Simulation summary

Crystal; Space group; Theory; Modulus of rigidity (G) [GPa]; E [GPa]
Rb2LiInF6; Fm-3m; r2SCAN; 22; 57
RbBaCaH3S; P4/nmm; r2SCAN; 19; 47
CaGe2O5; Pbca; r2SCAN; 57; 145
Y19Ir4In17; P4/m; r2SCAN; 32; 83
Ir3Pd13Sb16; P-3m1; r2SCAN; 36; 98
Cs4PtSn9; P2/c; r2SCAN+rVV10; 3; 8
ZnAl2GeAs4; I-42m; r2SCAN+rVV10; 44; 110
TaMo2O8; Cm; r2SCAN+U+rVV10; 30; 65
ordered Rb0.5Li0.5Sn; P-1; r2SCAN+rVV10; 7; 18
Tl3CuBr6; P21/c; r2SCAN+U+rVV10; 10; 26
Li2BiSbO6; P2/c; r2SCAN; 55; 140
Y2HfMo2Ge4; P21/c; r2SCAN; 93; 229